Calculations on cleavage along a (111) plane doped with Ti at Cu sites in Cu (Fm-3m) (titanium sheet concentration 4.52/nm², equivalent to 1 in every 4 primitive planar cells, neutral supercell, split at an interlayer distance of 2.06 Å) with PBEsol on rescaled r²SCAN geometries (remark: not checked against measurements; may be of another magnetic state) yield a change in the rigid work of separation per Ti atom (from the pure crystal's) of -0.04 eV, a peak traction (in rigid separation, estimated at r2SCAN's peak opening) of 23.4 GPa and a relative change in the peak traction (from the pure crystal's, estimated at r2SCAN's peak opening) of -1.2 %.